Computed values

formula & system & theory & remark & result \\
\hline
zero-bias MIM junction of FE ZrO2(001) (Pca2_1) with Zr(0001) on both sides & 8 cation planes thick, hcp Zr strained to fit the film, abrupt single-domain model, polarization counted from cubic fluorite, at the interface that the polarization points toward & r²SCAN+rVV10 & not checked against measurements; the electrode is strained by up to 6.2%; an electrode reconstructed; the film reconstructed here & N_contacts/A for O(film)–Zr(electrode) 22.5 per nm²; shortest distance from a film oxygen atom to an electrode zirconium atom 2.15 angstrom; avg. contact length, film O to electrode Zr 2.29 angstrom; areal number density of zirconium–zirconium contacts between film and electrode 30.0 per nm²; minimum separation between Zr atoms of the film and Zr atoms of the electrode 3.05 angstrom; mean interfacial contact distance d(Zr–Zr) between film and electrode 3.51 angstrom \\
zero-bias junction of FE HfO2(001) (Pca2_1) with Zr-terminated ZrN(111) on both sides & 8 cation planes thick, rock-salt ZrN strained to fit the film, abrupt single-domain model, polarization counted from cubic fluorite, at the interface that the polarization points toward & r²SCAN+rVV10 & not checked against measurements; the electrode is strained by up to 6.9%; the film reconstructed here & N_contacts/A for O(film)–Zr(electrode) 22.9 per nm²; shortest distance from a film oxygen atom to an electrode zirconium atom 2.20 angstrom; avg. contact length, film O to electrode Zr 2.32 angstrom; N_contacts/A for Hf(film)–Zr(electrode) 24.8 per nm²; shortest distance from a film hafnium atom to an electrode zirconium atom 3.02 angstrom; avg. contact length, film Hf to electrode Zr 3.37 angstrom \\
zero-bias junction of FE ZrO2(001) (Pca2_1) with Zr-terminated ZrN(111) on both sides & 8 cation planes thick, rock-salt ZrN strained to fit the film, abrupt single-domain model, polarization counted from cubic fluorite, at the interface that the polarization points toward & r²SCAN+rVV10 & not checked against measurements; the electrode is strained by up to 6.2%; the film reconstructed here & N_contacts/A for O(film)–Zr(electrode) 22.5 per nm²; shortest distance from a film oxygen atom to an electrode zirconium atom 2.20 angstrom; avg. contact length, film O to electrode Zr 2.30 angstrom; areal number density of zirconium–zirconium contacts between film and electrode 27.5 per nm²; minimum separation between Zr atoms of the film and Zr atoms of the electrode 3.03 angstrom; mean interfacial contact distance d(Zr–Zr) between film and electrode 3.48 angstrom \\